We ran PET-OMat-S (machine-learned potential) on Au4Zn in I4/mmm and found that its elastic constant C44 is 31.56 GPa, its Poisson's ratio (Hill average) is 0.449, its longitudinal speed of sound in a polycrystal is 2.947 km/s, its transverse speed of sound in a polycrystal is 0.896 km/s and its elastic Debye temperature is 117.7 K.